First-principles data

| crystal | space group | case | theory | remark | conduction band minimum below the vacuum level [eV] |
|---|---|---|---|---|---|
| YWN3 | Ama2 | (100) surface, 3.7 Å film | r2SCAN | - | 2.8 |
| AgCdNaSe₂(11-20) surface | P3m1 | 6.5 Å film | r2SCAN | - | 3.5 |
| GaS(001) surface | Pnnm | 10.9 Å film | HSE06 | - | 3.8 |
| GeHfO₄(100) surface | P4/nbm | 7.6 Å film | r2SCAN | - | 3.7 |
| BGa₂P₃(11-20) surface | P3m1 | 3.6 Å film | TM | - | 3.9 |
| KNaPdSe₂(110) surface | Cmc2₁ | 7.1 Å film | PBEsol | - | 3.2 |
| C₄SiTaZr₂(11-20) surface | P3m1 | 6.8 Å film | HSE06 | - | 3.1 |
| scheelite-type BiF₄Li(101) surface | - | 9.6 Å film | LDA | - | 2.2 |
| RbLiSnF6 | P312 | (11-20) surface, 10.8 Å film | PBEsol | - | 4.4 |
| Hf2TiSe6 | - | sheet | HSE06 | - | 5.0 |
| CdHgTe2 | - | sheet | AM05 | - | 3.5 |
| Hg4ZnSe2Te3 | R3m | (11-20) surface, 4.4 Å film | LDA | - | 3.9 |
| ZrSnSSe3 | Pmn21 | sheet, 2 layers | r2SCAN+D3(BJ) | doubtful | 6.1 |
| B₅N₄P(100) surface | I-4 | 12.1 Å film | mBEEF | - | 4.5 |
| Ag2HgSiS3Te | Cm | (010) surface, 11.9 Å film | vdW-DF3-opt1 | - | 4.9 |
| Cr₂O₆Te | - | thin film exposing the (001) face, about 9 Å thick, with S for the outermost O | r2SCAN | - | 5.9 |